Simulation summary

K₃RbZnAs₂ (R3m, rhombohedral) by PBEsol → incompressibility 16 GPa
Li₄HfPtO₆ (C2, monoclinic) by SevenNet-l3i5 (machine-learned potential) → incompressibility 86 GPa
ZnGa₆SiN₈ (P4̄2m, tetragonal) by PBEsol → incompressibility 192 GPa
Ir₄Ni (Immm, orthorhombic) by MACE-MPA-0 (machine-learned potential) → incompressibility 372 GPa
TiMoGe₂Si₂ (Amm2, orthorhombic) by SevenNet-l3i5 (machine-learned potential) → incompressibility 139 GPa
NiAuAl2 (P3m1) by EAM (force field) (remark: doubtful: it relaxed to a cell whose proportions differ from the given one's by over 8%) → incompressibility 104 GPa
wurtzite GaAs (P63mc) by PET-OMAD-S (machine-learned potential) → incompressibility 65 GPa; vs measured: GaAs (F-43m): bulk modulus 74.8 GPa (single crystal, 300 K, from single-crystal elastic constants)
Ag₂ZnGeTe₂Se₂ (P1, triclinic) by PBEsol → incompressibility 52 GPa
Ba2LuPO6 (Fm-3m) by PBEsol → incompressibility 170 GPa
Ag₂In₂GeO₆ (C2/m, monoclinic) by B3LYP → incompressibility 96 GPa
Pt₃Cd₂Cu (P3̄m1, trigonal) by PET-OMAD-S (machine-learned potential) → incompressibility 173 GPa
ZrCuAl₂ (P4/mmm, tetragonal) by PBEsol → incompressibility 120 GPa